Calculated properties

NiSi in Pnma, La migration by the vacancy mechanism, on Si's site, paired with a vacancy of Si, axes b < a < c by r²SCAN (remark: not checked against measurements; an upper bound; activation energies built on it missed their lab check) -> migration energy along [010] 1.61 eV, upper estimate of the hopping barrier for two-dimensional migration within the (001) plane 2.33 eV, upper bound on the migration barrier for three-dimensional diffusion 2.51 eV
diffusion of the N self-interstitial along the Σ7 (21-30) twin boundary in WC-type TaN by r²SCAN (remark: not checked against measurements) -> migration barrier along [0001] 1.36 eV, migration barrier along [4-510] 3.71 eV, minimum migration barrier over directions, relative to the bulk value -1.34 eV, migration barrier in the easiest direction minus the bulk's, plus the segregation energy -7.04 eV
diffusion of the Al self-interstitial along the coincidence interface of RuAl(110) with O-terminated α-quartz SiO2(0001), periodic interface cell with 10:6 surface cells, 0° between the lattices, SiO2 strain 1.1% × -1% by RPBE (remark: the same calculation in r2SCAN missed its lab check; an idealized interface; not relaxed in its magnetic state; the interface was relaxed in a higher electronic state) -> migration barrier along [001] 1.76 eV, migration barrier along [1-10] 1.71 eV
VN in P-6m2, silver diffusion via vacancies, replacing vanadium, with a vanadium-site vacancy as its partner by optB86b-vdW on r2SCAN geometries (remark: not checked against measurements; a structure wasn't relaxed in its final electronic state; activation energies built on it missed their lab check) -> in-plane migration barrier, (001) plane 2.75 eV, upper bound on the migration barrier for three-dimensional diffusion 2.92 eV, maximum saddle-point energy of the dopant-moving jumps, with the lowest dopant–vacancy pair as zero 1.73 eV